Simulation summary

When the reaction Hf-N + HCl → Hf-Cl + H-N of one molecule with one Hf-N bond in Hf$_2$Si$_2$O$_5$N$_2$ (amorphous) (at one 2.12 Å bond picked for a low transition state, with the attacked Hf bonded to 3 O and 2 N, and the leaving N to 1 Si and 2 Hf at angles of 99° and 135° to the bond, before the molecule comes) is calculated with r²SCAN+rVV10 (remark: a learned potential made the glass), the Bader charge of the attacked Hf is 2.54 e and the Bader charge of the leaving N is -1.91 e.